compound, symmetry, case, theory, remark, result
bare Ru(0001), -, "reaction CoCp(CO)2 → Co(C5H5)(CO)* + CO* (CoCp(CO)2 = dicarbonyl(cyclopentadienyl)cobalt) at a full inhibitor layer of aniline (bound by aniline → C6H6N* + ½ H2; 1.9 per nm²), less one molecule per cell,, 1.57 nm² cell", r²SCAN+rVV10, -, reacting Co-C distance at the transition state 2.13 Å; reacting Co-Ru distance at the transition state 2.64 Å; reacting C-Ru distance at the transition state 1.90 Å
"unsaturated bond on a Ga atom bonded to three N atoms, close to the interface of Si₃N₄ on the polar faces of Al₀.₂₅Ga₀.₇₅N", -, "0.6 Å into the Al0.25Ga0.75N from interface 1, the metal face, (0001), of Al0.25Ga0.75N against Si3N4, Fermi level at the VBM of Al0.25Ga0.75N, against H2 molecules", HISS, one site in one model; not checked against measurements, formation energy from the H-passivated site (charge +1) -2.06 eV; formation energy from the H-passivated site (charge 0) 1.31 eV
the gas-phase reaction Te(iPr)2 + HF → Te(iPr)F + C3H8, -, -, transition-state theory on r²SCAN-D4//PBE0-D3(BJ), not checked against measurements; the barrier from the reactants' complex may be much higher, log10 of the rate per molecule in s⁻¹ under 100 Pa of the co-reactant (200 °C) -17.1; log10 of the rate per molecule in s⁻¹ under 100 Pa of the co-reactant (300 °C) -13.5; log10 of the rate per molecule in s⁻¹ under 100 Pa of the co-reactant (400 °C) -10.9
O-vacancy defect in a-InGaZnO₄ cooled at 270 K ps⁻¹, -, averaged over sites, DD-PBE0 + transition-state theory with r²SCAN prefactors, a learned potential made the glass; not checked against measurements; in r2SCAN it would probably ionise first at most sites; a larger cell would probably lower r2SCAN's barrier at most sites, "log10 of the lowest-barrier hop's rate per second (charge 0, the vacancy moves, at 100 °C) -8.1; log10 of the lowest-barrier hop's rate per second (charge 0, the vacancy moves, at 250 °C) -1.7; log10 of the lowest-barrier hop's rate per second (charge 0, the vacancy moves, at 400 °C) 1.8"
m-HfO₂, -, "defect pair of oxygen-site fluorine and hafnium-site tin (FO–SnHf), charge +1, on the O site with 3 Hf at 2.04 to 2.14 Å, atom: F with 2 Hf at 2.13 to 2.16 Å, 1 Sn at 2.35 Å and 4 O at 2.50 to 2.72 Å, part of the defect", r²SCAN ΔSCF, "such values missed their lab check, which had only other elements", core-level F 1s binding-energy shift (relative to F on O's site at charge +1) -0.22 eV; initial-state part of the F 1s shift (relative to F on O's site at charge +1) -0.17 eV; final-state (screening) part of the F 1s shift (relative to F on O's site at charge +1) -0.05 eV
bare (111) facet of bixbyite-structured In₂O₃, -, "reaction In* + 3 CH3SH(g) → In vacancy holding 3 H + In(SCH3)3(g) at a top In atom (originally bonded to 5 O), surface unit cell of 1.78 nm²", ωB97M-V//r²SCAN+rVV10, r2SCAN+rVV10 missed its lab check on which materials etch, overall reaction energy per atom removed -0.41 eV
β-N₄Si₃, P6₃/m, "defect pair of silicon-site carbon and oxygen in an interstitial position (C_{Si}–Oᵢ), charge -1, spin 1/2, about C1 symmetry, nucleus: N with 3 Si at 1.72 to 1.76 Å, 2.92 Å from the atom with the most spin", r²SCAN on HSE06 geometries, this charge is never the stable one; in a test radical the isotropic part was over 25% off the all-electron value, isotropic ¹⁴N hyperfine coupling a 4.24 MHz; axial ¹⁴N hyperfine coupling b (A∥ = a + 2b) 3.21 MHz
SF₆ adsorbed on the clean Si-Co-Si-terminated CoSi₂(111) surface, -, "molecular adsorbate, areal density 0.91 nm⁻²", rev-vdW-DF2, "not checked against measurements; at best metastable, as a reacted form is lower in r2SCAN+rVV10", adsorption energy (negative if bound) -0.18 eV
"vacancy-compensated Al-doped Hf₀.₅Zr₀.₅O₂ (monoclinic, P21/c) with 12.5% Al on cation sites and 3.12% vacancies on O sites", -, "fully relaxed, single Hf₁₄Zr₁₄Al₄O₆₂ SQS", r²SCAN+rVV10, -, effective coordination number of Al 5.3; mean bond length of Al 1.913 Å; effective coordination number of Hf 6.5; mean bond length of Hf 2.111 Å; effective coordination number of Zr 6.5; mean bond length of Zr 2.129 Å
Ge + Cl dissociation channel of the isolated GeCl molecule, -, -, r²SCAN-D4//ωB97X-D3(BJ), not checked against measurements; an atom's spin-orbit lowering may be too small, bond dissociation energy at 0 K 4.17 eV
gas-phase reaction AlH2Cl → AlHCl + H, -, -, r²SCAN+rVV10//PBE0-D3(BJ), not checked against measurements, reaction enthalpy at 298 K 333.0 kJ/mol
the gas-phase reaction Al(N(CH3)2)2(Me-amd) → AlH(N(CH3)2)(Me-amd) + CH3NCH2, -, "Me-amd: N,N'-dimethylacetamidinate", rev-vdW-DF2//PBE0-D3(BJ), not checked against measurements, reaction enthalpy at 298 K 152.1 kJ/mol